Calculated properties

1. Cu3Au-type Au₃Pd: RPBE lattice constant a 4.140 Å